Simulation summary

isolated slab with 6 metal-atom layers built from bulk P42/nmc Hf0.5Zr0.5O2 in the (110) orientation, indices in the a, b, c = 3.6, 3.6, 5.2 Å setting, Hf/Zr alternating plane by plane, after adsorption of 2 HCl per side per 26 Å² cell by r2SCAN+rVV10 (remark: not checked against measurements; it may have no barrier to the lower form; only metastable) → average Bader charge per cation in cation layer 1 from each surface, both sides averaged 2.63 e, average Bader charge per cation in cation layer 2 from each surface, both sides averaged 2.68 e, average Bader charge per cation in cation layer 3 from each surface, both sides averaged 2.68 e
free-standing (100) slab of polar orthorhombic (Pca21) HfO2 with 2 cation layers, polar c direction, relaxed lateral lattice parameters, as-cut area basis, both faces bare by r2SCAN+rVV10 (remark: not checked against measurements; the film left that phase as it relaxed, and what it became depends on the search) → average Bader charge per cation in cation layer 1 from each surface, both sides averaged 2.58 e
free-standing (001) slab of polar orthorhombic (Pca21) ZrO2 with 6 cation layers, P ∥ c, 1 H2O(ads) per face and 1 H⁺ transferred (+ face → − face) per 27 Å² cell by r2SCAN+rVV10 (remark: not checked against measurements) → layer-averaged cation Bader charge (cation layer 1, numbered from the positive face of the polarisation) 2.64 e, layer-averaged cation Bader charge (cation layer 2, numbered from the positive face of the polarisation) 2.68 e, layer-averaged cation Bader charge (cation layer 3, numbered from the positive face of the polarisation) 2.68 e, layer-averaged cation Bader charge (cation layer 4, numbered from the positive face of the polarisation) 2.68 e, layer-averaged cation Bader charge (cation layer 5, numbered from the positive face of the polarisation) 2.68 e, layer-averaged cation Bader charge (cation layer 6, numbered from the positive face of the polarisation) 2.68 e